Relaxed structures from a DFT study of these cases:
- C on O's site with added H near the interface of amorphous Al2O3 on amorphous InGaZnO4
- C on O's site near the interface of amorphous Al2O3 on amorphous InGaZnO4

They can include metastable forms and reference structures, such as a clean host or a free molecule. Learned potentials proposed many of the starting structures, and made any amorphous part.

A periodic cell (Al52CGa20In20O157Zn20, charge +2), relaxed in r2SCAN:
270
Lattice="11 0 0 0 11 0 0 0 25.6374" pbc="T T T"
O 7.534 9.496 0.217
O 0.274 9.93 0.228
Ga 8.321 3.696 0.318
In 2.568 3.93 0.511
Zn 3.554 0.504 0.647
O 5.662 7.205 0.643
Zn 6.923 0.279 0.664
Ga 5.722 5.311 1.023
In 9.391 9.102 0.972
O 8.988 5.275 1.089
In 10.942 6.141 1.08
In 3.548 7.463 1.073
O 1.381 7.723 1.138
O 5.912 3.197 1.226
O 3.877 5.32 1.412
O 9.112 2.619 1.644
O 3.287 9.829 1.622
O 0.447 0.972 1.762
O 3.299 2.134 1.779
Zn 0.011 2.926 1.76
Zn 1.412 9.638 1.842
O 1.003 4.555 2.105
O 5.765 0.28 2.362
O 9.611 7.55 2.445
O 8.769 10.579 2.437
Ga 5.477 2.102 2.586
O 6.397 5.613 2.79
Zn 8.427 5.827 2.893
Ga 10.327 0.333 3.053
O 4.235 7.682 3.096
Ga 2.728 2.031 3.535
Zn 8.599 2.832 3.458
O 0.37 9.756 3.521
In 4.234 9.842 3.463
Zn 4.827 4.798 3.756
O 0.967 6.722 3.769
Ga 10.648 7.992 3.899
O 6.948 2.026 3.962
O 4.447 2.804 4.029
Ga 1.326 4.859 3.956
In 7.29 10.887 4.003
O 1.271 2.934 4.069
O 9.371 4.427 4.223
Zn 2.764 7.202 4.247
In 6.001 7.285 4.272
O 2.963 0.379 4.363
O 9.894 1.415 4.469
O 5.963 9.37 4.476
O 3.118 5.255 4.561
O 7.959 6.947 4.875
Zn 1.487 10.102 5.146
O 6.324 4.468 5.246
O 2.962 8.863 5.212
Zn 10.79 3.116 5.374
Ga 5.768 2.732 5.47
O 8.426 10.196 5.602
O 10.511 8.159 5.696
O 0.739 4.852 5.876
In 8.325 5.068 5.88
O 5.675 1.014 6.099
O 5.055 6.788 6.136
Zn 3.75 0.553 6.21
In 9.758 0.513 6.473
In 8.567 8.272 6.514
O 2.292 1.953 6.58
Zn 0.168 6.569 6.63
In 2.824 5.038 6.739
O 0.627 10.62 6.768
O 9.901 2.577 7.045
O 4.577 3.602 6.994
In 3.853 8.215 7.033
Zn 5.761 5.292 7.23
O 9.294 6.341 7.367
O 7.484 4.247 7.63
O 1.639 7.685 7.642
O 4.185 10.249 7.562
In 6.315 10.763 7.749
C 2.018 2.172 7.769
O 7.061 8.786 7.844
O 8.38 0.426 8.122
Ga 0.836 9.318 8.062
In 8.123 2.495 8.568
Ga 4.583 2.717 8.571
O 2.904 1.788 8.693
O 6.075 1.75 8.806
In 0.199 3.128 8.778
O 10.122 9.099 8.764
Zn 8.434 5.468 8.99
O 6.042 5.892 9.147
O 4.351 8.043 9.085
Zn 2.06 6.469 9.198
O 2.012 9.93 9.376
O 10.871 1.226 9.662
O 9.386 3.824 9.659
In 6.419 8.012 9.668
Ga 3.834 9.705 9.668
O 5.643 10.279 9.92
O 1.581 4.22 9.969
In 9.383 10.878 10.008
Zn 1.591 0.585 10.103
O 4.387 3.541 10.209
Ga 9.976 7.891 10.207
O 0.404 6.796 10.343
O 8.307 7.024 10.255
Ga 4.839 5.323 10.401
O 8.098 1.45 10.609
Zn 6.205 1.072 10.675
O 3.28 6.35 10.703
Ga 2.737 3.237 11.114
O 9.738 9.34 11.378
O 2.198 1.561 11.575
O 3.473 9.376 11.667
In 9.225 2.787 11.773
In 1.048 5.404 11.771
Ga 4.266 7.473 11.915
O 5.516 5.901 12.031
O 5.941 8.428 12.005
Zn 7.666 6.275 12.08
O 5.198 1.194 12.259
O 0.004 3.623 12.322
O 8.178 4.502 12.411
Zn 5.101 10.278 12.456
O 2.789 4.339 12.55
O 10.161 1.023 12.762
Ga 0.981 1.326 12.974
Ga 9.831 8.988 13.195
Ga 2.325 9.106 13.242
O 8.368 7.744 13.279
O 3.279 7.401 13.426
O 0.582 8.286 13.423
Zn 4.36 4.857 13.453
Ga 5.949 2.01 13.691
O 7.805 2.146 13.721
O 0.381 5.657 13.72
Ga 6.746 8.412 13.818
O 1.658 10.788 13.762
O 5.895 3.819 13.987
Al 7.769 4.031 14.065
O 6.316 10.18 14.076
Al 0.07 3.973 14.152
O 1.014 2.478 14.352
Al 0.625 7.034 14.714
O 9.543 9.948 14.704
In 9.35 1.072 14.805
O 9.429 3.713 14.874
O 7.503 5.584 15.018
O 3.179 9.262 15.026
O 5.744 7.604 15.219
O 4.158 5.712 15.297
Al 3.686 7.534 15.292
O 5.345 1.442 15.376
Al 2.007 10.481 15.535
O 2.026 6.785 15.688
O 10.247 7.284 15.746
Al 6.226 10.932 15.683
O 3.114 3.416 15.81
Al 5.858 5.702 15.812
O 0.704 4.27 16.032
Al 1.456 2.522 16.091
Al 2.49 5.061 16.067
Al 8.66 6.518 16.064
O 7.853 0.338 16.235
Al 9.866 9.019 16.248
O 2.308 1 16.284
O 8.172 8.264 16.334
O 0.587 9.684 16.305
Al 4.63 2.764 16.405
O 10.573 1.87 16.508
Al 9.806 3.549 16.697
O 5.773 4.111 16.745
O 5.562 9.752 16.79
Al 6.524 8.218 16.941
O 8.943 5.144 17.187
O 8.084 2.819 17.273
O 3.977 7.682 17.277
O 6.67 6.389 17.359
Al 7.287 4.342 17.629
O 2.813 10.202 17.729
Al 7.907 1.162 17.795
O 2.541 5.23 17.836
O 4.335 1.961 17.929
Al 4.244 9.316 17.867
O 1.583 2.591 18.042
Al 1.088 9.622 18.011
Al 2.689 1.068 18.135
Al 2.755 6.893 18.328
O 10.164 9.121 18.364
O 10.356 3.526 18.493
O 1.392 7.983 18.532
Al 10.913 1.789 18.609
Al 1.185 4.313 18.638
O 6.495 0.535 18.654
O 6.745 8.5 18.719
O 0.89 0.204 18.803
O 9.342 0.823 18.753
O 0.15 5.765 18.857
Al 9.485 5.071 19.182
Al 7.223 6.791 19.154
Al 10.724 7.455 19.21
O 7.483 4.776 19.333
O 8.971 6.868 19.282
Al 5.143 1.538 19.48
Al 9.505 10.29 19.6
O 4.581 9.36 19.654
Al 6.403 9.98 19.798
O 3.364 0.925 19.894
O 3.472 6.753 19.941
O 1.89 4.251 20.343
O 0.472 1.916 20.418
O 5.97 6.408 20.367
O 6.011 2.829 20.461
O 8.03 10.159 20.489
Al 0.999 0.203 20.686
Al 6.177 4.645 20.799
Al 4.862 7.781 20.751
O 2.107 9.777 20.844
O 5.597 0.377 20.894
O 9.786 4.746 20.91
O 0.126 7.513 20.949
Al 3.784 10.508 20.942
O 10.484 10.332 21.03
Al 2.962 5.486 21.057
Al 1.294 3.003 21.468
O 6.217 8.802 21.48
O 4.39 4.594 21.658
Al 1.684 8.187 21.746
Al 6.615 1.695 21.825
Al 0.055 5.821 21.77
O 3.62 8.222 22.016
O 1.813 6.285 22.139
Al 7.615 9.642 22.128
O 8.291 2.362 22.249
O 7.224 4.862 22.306
Al 8.927 4.208 22.379
O 1.003 0.483 22.51
O 2.687 2.488 22.523
O 0.378 3.94 22.623
Al 10.633 10.248 22.837
O 3.876 10.955 22.758
Al 4.146 3.391 22.939
O 7.02 0.128 23.017
O 9.08 9.099 22.989
O 5.621 2.421 23.145
O 9.793 5.956 23.061
Al 2.47 0.869 23.294
O 0.79 8.871 23.257
O 5.049 6.442 23.646
Al 4.151 7.905 23.639
Al 6.605 5.756 23.707
Al 9.282 7.472 23.735
Al 5.366 10.845 23.725
Al 8.718 1.726 23.861
O 10.029 0.557 24.19
O 9.337 3.538 24.238
O 7.596 7.166 24.215
O 5.35 9.141 24.24
Al 0.126 3.929 24.333
O 4.066 3.477 24.724
O 2.834 8.042 24.779
O 2.15 0.564 24.965
Al 5.733 2.659 25.037
Al 1.055 8.409 24.99
O 6.691 4.589 25.101
O 5.209 0.816 25.233
O 7.522 1.956 25.187
O 1.036 5.177 25.153
O 10.281 7.673 25.196
Al 6.536 8.227 25.183
O 0.635 2.619 25.418
Al 0.447 0.774 25.51

A periodic cell (Al52CGa20In20O157Zn20, charge +2), relaxed in r2SCAN:
270
Lattice="11 0 0 0 11 0 0 0 25.6374" pbc="T T T"
O 7.546 9.496 0.232
O 0.271 9.922 0.231
Ga 8.309 3.701 0.307
In 2.57 3.92 0.506
Zn 6.908 0.275 0.626
Zn 3.539 0.555 0.629
O 5.7 7.199 0.656
Ga 5.718 5.304 1.029
In 3.565 7.452 1.019
In 9.4 9.095 0.993
O 9.014 5.244 1.137
In 10.97 6.127 1.142
O 1.398 7.715 1.133
O 5.887 3.199 1.21
O 3.869 5.338 1.35
O 3.312 9.836 1.542
O 9.08 2.587 1.618
O 3.182 2.174 1.714
Zn 10.979 2.91 1.68
O 0.437 0.973 1.763
Zn 1.446 9.634 1.815
O 0.99 4.47 2.174
O 5.817 0.302 2.348
O 9.646 7.537 2.452
O 8.815 10.529 2.523
Ga 5.654 2.123 2.622
O 6.412 5.567 2.805
Zn 8.45 5.843 2.92
O 4.271 7.682 3.034
Ga 10.369 0.316 3.081
In 4.322 9.823 3.334
Ga 2.769 2.032 3.483
Zn 8.699 2.85 3.452
O 0.414 9.729 3.498
O 0.988 6.681 3.744
Zn 4.893 4.764 3.828
O 7.047 2.06 3.948
Ga 10.691 7.966 3.904
O 4.507 2.751 3.995
Ga 1.398 4.821 3.998
In 7.331 10.917 4.051
Zn 2.797 7.189 4.169
In 6.044 7.284 4.223
O 3.026 0.339 4.253
O 1.441 2.913 4.315
O 9.422 4.398 4.316
O 6.031 9.353 4.38
O 9.959 1.414 4.507
O 3.181 5.266 4.53
O 8.02 6.913 4.821
Zn 1.564 10.052 5.073
O 3.019 8.823 5.172
O 6.306 4.403 5.322
Zn 10.792 3.211 5.423
Ga 5.743 2.678 5.527
O 10.551 8.183 5.699
O 8.35 10.255 5.77
O 5.846 0.899 5.944
O 0.829 4.889 5.932
In 8.288 5.07 5.91
Zn 3.964 0.34 5.997
O 5.207 6.761 6.095
In 9.832 0.565 6.502
In 8.619 8.227 6.517
Zn 0.22 6.574 6.695
O 0.718 10.674 6.679
In 2.898 5.037 6.768
C 2.506 1.479 6.945
O 4.518 3.306 7.015
In 3.855 8.03 6.986
O 10.008 2.647 7.15
O 1.757 2.286 7.226
Zn 5.686 5.22 7.288
O 4.464 10.055 7.286
O 9.339 6.311 7.358
O 1.641 7.699 7.606
In 6.604 10.681 7.577
O 7.46 4.307 7.696
O 7.12 8.665 7.837
Ga 0.795 9.336 7.951
O 8.537 0.47 8.162
In 8.113 2.526 8.601
O 6.209 1.669 8.721
Ga 4.574 2.443 8.652
O 10.12 9.095 8.719
In 0.095 3.128 8.996
Zn 8.421 5.516 8.995
O 3.46 1.009 9.056
O 5.854 5.965 9.148
O 4.19 8.207 9.101
Ga 3.986 10.118 9.142
O 2.028 9.732 9.315
O 0.075 1.109 9.483
Zn 2.208 7.596 9.599
O 9.298 3.86 9.743
In 6.311 8.049 9.673
O 5.809 10.226 9.757
O 1.701 3.949 9.886
In 9.506 10.914 10.045
Zn 1.773 0.47 10.087
O 4.412 3.497 10.167
O 8.267 7.035 10.237
Ga 9.943 7.889 10.183
Ga 4.699 5.317 10.415
O 0.449 6.901 10.371
Zn 6.309 0.934 10.622
O 8.181 1.441 10.628
O 3.177 6.412 10.787
Ga 2.835 3.041 11.133
O 9.744 9.335 11.366
In 1.214 5.381 11.64
O 2.19 1.43 11.651
O 3.379 9.364 11.836
In 9.162 2.819 11.867
O 5.458 5.926 12.01
Zn 7.572 6.29 12.047
Ga 4.218 7.535 11.988
O 5.894 8.469 11.996
O 5.264 1.194 12.186
O 10.983 3.69 12.222
O 8.118 4.538 12.43
O 2.889 4.263 12.454
Zn 4.951 10.316 12.494
O 10.153 1.044 12.763
Ga 0.973 1.265 13.03
Ga 9.807 8.94 13.178
O 8.312 7.748 13.256
Ga 2.282 9.1 13.33
O 0.555 8.268 13.436
Zn 4.35 4.897 13.475
O 3.257 7.332 13.511
Ga 5.946 2.015 13.659
O 7.81 2.17 13.738
O 0.606 5.623 13.658
Ga 6.696 8.44 13.795
O 1.575 10.761 13.887
O 5.874 3.816 13.988
Al 0.081 4.002 14.058
Al 7.739 4.065 14.086
O 6.254 10.201 14.071
O 1.031 2.531 14.307
Al 0.655 6.991 14.688
O 9.511 9.929 14.67
In 9.332 1.047 14.809
O 9.447 3.802 14.824
O 7.463 5.59 15.043
O 3.161 9.248 15.08
O 5.738 7.62 15.235
O 5.323 1.456 15.348
O 4.144 5.705 15.343
Al 3.668 7.522 15.332
Al 1.997 10.457 15.634
O 10.226 7.248 15.66
Al 6.189 10.942 15.678
O 3.092 3.422 15.811
O 1.999 6.794 15.761
Al 5.836 5.719 15.856
Al 1.431 2.533 16.066
O 0.68 4.277 16.06
Al 2.465 5.062 16.09
Al 8.65 6.506 16.054
O 7.826 0.328 16.222
Al 9.859 8.986 16.181
O 2.283 1.018 16.292
O 0.535 9.668 16.348
O 10.558 1.882 16.449
Al 4.614 2.773 16.393
O 8.187 8.251 16.362
Al 9.834 3.583 16.656
O 5.764 4.11 16.763
O 5.546 9.764 16.803
Al 6.525 8.234 16.948
O 8.09 2.815 17.227
O 8.934 5.149 17.187
O 3.974 7.677 17.297
O 6.652 6.404 17.381
Al 7.292 4.324 17.625
O 2.765 10.19 17.692
Al 7.903 1.165 17.775
O 4.319 1.955 17.915
O 2.537 5.217 17.858
Al 4.212 9.32 17.858
O 1.555 2.591 18.048
Al 2.663 1.078 18.131
Al 1.033 9.603 18.056
Al 2.741 6.886 18.332
O 10.168 9.103 18.443
O 10.333 3.521 18.484
Al 10.899 1.797 18.629
Al 1.167 4.312 18.638
O 1.386 7.973 18.568
O 6.493 0.551 18.651
O 9.335 0.819 18.738
O 6.751 8.514 18.726
O 0.878 0.209 18.816
O 0.132 5.76 18.868
Al 9.47 5.06 19.194
Al 7.215 6.798 19.153
Al 10.706 7.448 19.245
O 7.479 4.755 19.332
O 8.956 6.852 19.314
Al 5.128 1.538 19.466
O 4.564 9.365 19.641
Al 9.486 10.295 19.614
Al 6.392 9.99 19.791
O 3.352 0.916 19.879
O 3.469 6.75 19.943
O 1.878 4.254 20.347
O 0.452 1.921 20.434
O 5.965 6.406 20.363
O 5.993 2.826 20.454
O 8.01 10.182 20.5
Al 0.978 0.205 20.697
Al 4.854 7.78 20.736
Al 6.167 4.642 20.788
O 2.086 9.776 20.846
O 5.58 0.376 20.887
O 9.785 4.725 20.924
Al 3.767 10.502 20.935
O 0.112 7.496 20.979
O 10.461 10.342 21.045
Al 2.957 5.485 21.056
Al 1.293 3.006 21.471
O 6.203 8.801 21.476
O 4.385 4.594 21.654
Al 6.604 1.688 21.81
Al 0.06 5.8 21.787
Al 1.674 8.181 21.751
O 3.618 8.233 22.004
O 1.82 6.286 22.149
Al 7.604 9.634 22.128
O 8.277 2.357 22.24
O 7.207 4.861 22.304
Al 8.899 4.202 22.377
O 0.987 0.48 22.518
O 2.688 2.472 22.506
O 0.411 3.959 22.637
Al 10.615 10.241 22.842
O 3.865 10.944 22.753
Al 4.142 3.381 22.922
O 7.012 0.123 23.016
O 9.068 9.088 22.991
O 5.615 2.413 23.133
O 9.794 5.94 23.079
Al 2.46 0.862 23.286
O 0.774 8.867 23.261
Al 4.153 7.912 23.623
Al 6.599 5.759 23.707
O 5.044 6.447 23.656
Al 9.289 7.464 23.742
Al 5.356 10.839 23.714
Al 8.699 1.712 23.849
O 10.004 0.54 24.19
O 9.319 3.536 24.225
O 7.599 7.164 24.213
O 5.354 9.138 24.245
Al 0.104 3.939 24.333
O 4.061 3.47 24.706
O 2.825 8.037 24.751
O 2.132 0.562 24.954
Al 5.718 2.652 25.022
Al 1.044 8.394 24.988
O 6.7 4.595 25.104
O 5.197 0.815 25.218
O 7.506 1.954 25.175
O 1.02 5.155 25.202
O 10.28 7.658 25.213
Al 6.549 8.227 25.184
O 0.592 2.6 25.389
Al 0.431 0.761 25.495

A periodic cell (Al52CGa20In20O157Zn20, charge +2), relaxed in r2SCAN:
270
Lattice="11 0 0 0 11 0 0 0 25.6374" pbc="T T T"
Ga 8.312 3.698 0.223
O 7.502 9.521 0.208
O 0.274 9.928 0.235
In 2.511 3.891 0.462
Zn 6.897 0.303 0.677
Zn 3.535 0.551 0.709
O 5.685 7.199 0.667
O 8.984 5.314 0.901
Ga 5.754 5.295 0.971
In 3.564 7.512 1.048
In 9.362 9.133 0.953
O 5.857 3.245 1.149
In 10.945 6.148 1.132
O 1.392 7.716 1.141
O 3.867 5.309 1.359
O 9.049 2.625 1.567
Zn 10.939 2.922 1.63
O 0.385 0.986 1.733
O 3.272 9.839 1.664
O 3.181 2.214 1.77
Zn 1.379 9.609 1.867
O 0.963 4.47 2.123
O 5.761 0.398 2.384
O 9.497 7.603 2.423
O 8.722 10.589 2.465
Ga 5.647 2.238 2.606
Zn 8.379 5.825 2.69
O 6.358 5.523 2.809
Ga 10.296 0.335 3.039
O 4.162 7.549 3.099
Zn 4.235 4.943 3.267
Zn 8.826 2.898 3.465
O 0.313 9.754 3.541
In 4.212 9.79 3.498
Ga 2.807 2.139 3.558
O 0.735 6.725 3.688
O 9.578 4.637 3.781
O 7.086 2.208 3.865
O 4.561 3.032 3.959
Ga 0.891 4.834 3.995
Ga 10.46 8.018 3.956
In 7.221 10.97 4.005
Zn 2.541 7.192 4.136
In 6.071 7.189 4.187
O 1.357 2.925 4.298
O 6.006 9.286 4.32
O 3.042 0.466 4.365
O 9.89 1.406 4.472
O 2.798 5.26 4.5
O 8.037 6.976 4.922
O 2.898 8.842 5.101
Zn 1.545 10.222 5.072
Ga 5.971 2.89 5.385
In 8.961 5.129 5.705
O 5.814 1.052 5.788
O 7.068 4.314 5.786
O 10.441 8.166 5.782
O 8.184 10.262 5.756
Zn 0.414 2.877 5.928
O 0.223 4.904 5.864
O 5.086 6.656 6.007
Zn 3.885 0.798 6.188
In 9.724 0.529 6.42
In 8.53 8.206 6.636
In 3.059 5.046 6.677
O 0.62 10.705 6.673
O 4.746 3.61 6.825
Zn 0.244 6.604 6.833
In 3.849 8.106 6.863
O 9.985 2.551 7.189
Zn 6.107 5.439 7.184
O 4.407 10.175 7.222
In 6.544 10.754 7.365
O 1.791 2.466 7.454
O 9.234 6.244 7.497
C 2.744 1.606 7.607
O 1.61 7.76 7.591
O 7.006 8.769 7.889
Ga 0.728 9.375 7.933
O 8.511 0.363 8.153
Ga 5.361 3.146 8.497
O 7.034 4.056 8.505
O 6.125 1.513 8.623
In 8.249 2.393 8.658
O 10.08 9.033 8.727
O 3.031 1.232 8.804
O 4.096 8.199 8.948
In 0.277 3.003 9.038
O 5.758 6.154 9.073
Ga 3.887 10.069 9.052
Zn 8.418 5.384 9.155
O 1.997 9.779 9.293
Zn 2.198 7.54 9.546
O 10.985 1.044 9.662
O 9.463 3.772 9.736
In 6.228 8.129 9.719
O 1.757 3.996 9.985
O 5.488 10.257 9.964
O 4.521 3.578 10.073
In 9.403 10.82 10.059
Ga 9.94 7.821 10.2
Zn 1.641 0.343 10.277
O 8.245 7.015 10.257
Ga 4.727 5.402 10.403
O 0.467 6.865 10.37
Zn 6.187 1.016 10.551
O 8.111 1.394 10.643
O 3.2 6.457 10.797
Ga 2.963 3.032 11.062
O 9.762 9.28 11.379
O 2.257 1.443 11.642
In 1.255 5.331 11.655
In 9.192 2.786 11.847
O 3.327 9.353 11.846
O 5.487 5.953 12.01
Ga 4.198 7.553 12.023
O 5.877 8.483 11.986
Zn 7.571 6.286 12.069
O 5.218 1.267 12.171
O 10.996 3.669 12.263
Zn 4.945 10.35 12.347
O 2.993 4.232 12.413
O 8.152 4.526 12.408
O 10.184 1.044 12.779
Ga 1.01 1.31 13.032
Ga 9.806 8.918 13.198
O 8.292 7.756 13.267
Ga 2.271 9.105 13.356
Zn 4.384 4.9 13.481
O 3.255 7.326 13.54
O 0.555 8.258 13.459
Ga 5.953 2.027 13.65
O 7.822 2.166 13.726
O 0.674 5.603 13.679
Ga 6.681 8.47 13.789
O 1.574 10.78 13.887
O 5.907 3.829 13.992
O 6.233 10.229 14.032
Al 0.091 3.998 14.076
Al 7.766 4.063 14.071
O 1.065 2.546 14.329
Al 0.671 6.979 14.705
O 9.512 9.924 14.677
In 9.34 1.042 14.807
O 9.458 3.803 14.833
O 7.48 5.591 15.036
O 3.144 9.248 15.098
O 5.742 7.629 15.229
O 5.327 1.468 15.34
O 4.155 5.707 15.35
Al 3.675 7.527 15.35
Al 1.987 10.466 15.636
O 10.229 7.24 15.661
Al 6.182 10.947 15.652
O 3.099 3.424 15.829
Al 5.851 5.712 15.848
O 2.007 6.796 15.792
Al 1.439 2.536 16.087
O 0.684 4.277 16.092
Al 2.479 5.063 16.101
Al 8.651 6.505 16.063
O 7.819 0.326 16.211
Al 9.864 8.982 16.186
O 2.287 1.018 16.305
Al 4.62 2.771 16.398
O 8.195 8.252 16.372
O 0.533 9.674 16.359
O 10.563 1.878 16.452
Al 9.838 3.577 16.664
O 5.771 4.108 16.764
O 5.547 9.772 16.79
Al 6.528 8.241 16.941
O 8.095 2.805 17.229
O 8.934 5.143 17.193
O 3.985 7.684 17.302
O 6.659 6.409 17.371
Al 7.297 4.311 17.625
O 2.767 10.19 17.711
Al 7.901 1.154 17.77
O 4.321 1.946 17.915
O 2.548 5.219 17.869
Al 4.221 9.33 17.859
Al 2.663 1.073 18.141
O 1.556 2.587 18.061
Al 1.035 9.604 18.067
Al 2.743 6.893 18.328
O 10.332 3.516 18.493
O 10.169 9.101 18.455
Al 10.898 1.794 18.639
Al 1.169 4.315 18.631
O 1.384 7.971 18.574
O 6.494 0.545 18.657
O 9.334 0.813 18.738
O 6.748 8.518 18.722
O 0.876 0.21 18.829
O 0.13 5.758 18.872
Al 7.212 6.8 19.144
Al 9.469 5.057 19.195
Al 10.703 7.446 19.249
O 7.47 4.75 19.329
O 8.952 6.847 19.314
Al 5.124 1.532 19.463
O 4.568 9.369 19.645
Al 9.487 10.294 19.622
Al 6.395 9.989 19.794
O 3.354 0.915 19.888
O 3.469 6.761 19.942
O 1.888 4.254 20.336
O 0.449 1.92 20.449
O 5.972 2.827 20.447
O 5.96 6.41 20.354
O 8.01 10.177 20.507
Al 0.977 0.207 20.712
Al 4.852 7.785 20.735
Al 6.156 4.642 20.767
O 2.081 9.778 20.849
O 5.582 0.372 20.892
O 9.777 4.718 20.927
Al 3.765 10.498 20.945
Al 2.953 5.493 21.047
O 0.101 7.494 20.985
O 10.459 10.348 21.055
Al 1.305 3.013 21.462
O 6.204 8.797 21.485
O 4.381 4.603 21.651
Al 1.668 8.181 21.747
Al 6.581 1.686 21.796
Al 0.058 5.793 21.795
O 3.614 8.246 22.003
O 1.824 6.298 22.142
Al 7.604 9.63 22.135
O 8.251 2.337 22.208
O 7.197 4.86 22.278
Al 8.873 4.173 22.355
O 0.991 0.469 22.542
O 2.686 2.462 22.501
O 0.448 3.992 22.619
Al 10.615 10.232 22.849
O 3.866 10.946 22.763
Al 4.128 3.385 22.91
O 7.018 0.126 23.033
O 9.069 9.082 22.993
O 5.591 2.401 23.125
O 9.797 5.93 23.093
Al 2.465 0.862 23.308
O 0.78 8.863 23.264
Al 4.138 7.926 23.623
Al 6.591 5.777 23.665
O 5.035 6.464 23.661
Al 9.285 7.456 23.746
Al 5.353 10.85 23.736
Al 8.659 1.663 23.814
O 9.99 0.526 24.188
O 9.319 3.501 24.156
O 7.583 7.178 24.195
Al 0.086 3.971 24.302
O 5.332 9.146 24.254
O 4.038 3.486 24.693
O 2.828 8.057 24.775
O 2.152 0.576 24.988
Al 5.696 2.649 25
O 6.687 4.601 25.039
Al 1.039 8.403 24.993
O 7.483 1.959 25.146
O 5.174 0.821 25.243
O 1.01 5.179 25.18
O 10.278 7.681 25.208
Al 6.529 8.23 25.175
O 0.604 2.617 25.347
Al 0.429 0.767 25.486
